Computed values

At the PBEsol ΔSCF on r2SCAN+rVV10 geometries level, a C atom (bonded to 3 H and C; one of 2 alike) of intact adsorbed acetylacetone (enol) on uncovered (111) face of aluminum (coverage 0.91 per nm²) (remark: not checked against measurements; the hole is probably overscreened in this small cell) shows a core-level C 1s binding-energy shift (relative to C bonded to 3 H and C in gaseous Hacac, 1.50 Å from its heavy neighbour, after adding the adsorbate-free surface's work function) of -1.53 eV.